DFT results

Experimentally, TaN (phase not stated) has a work function of 4.3 eV (film, approximate, gate metal). We ran PBE on the (10-10) surface of TaN (P63/mmc) (7.6 Å film) and found that its work function is 4.35 eV.
We ran r2SCAN on the (010) surface of Ti6C5N (C2/m) (4.5 Å film) and found that its work function is 4.03 eV.
We ran PBEsol on a film, in (110) orientation, of NbRh (≈8 Å thick, Rh → Cu substitution at the outermost Rh sites) and found that its work function is 4.12 eV.
We ran WC on the (100) surface of TiMoSi2 (Pmn21) (3.9 Å film) and found that its work function is 4.26 eV.
When a (100)-oriented LaYSi surface (I4/mmm) (d_slab = 6.7 Å) is calculated with optB88-vdW, the work function is 2.56 eV.
We ran r2SCAN on the (001) surface of Si2C (Fd-3m) (6.1 Å film) and found that its work function is 3.83 eV.
When a sheet of TaSTe (R3m) (2 layers) is calculated with LDA (remark: doubtful), the work function is 5.02 eV.
When a (001)-oriented FeTi₂S₄ surface (C2/m) (d_slab = 15.0 Å) is calculated with PBE (remark: doubtful), the work function is 5.04 eV.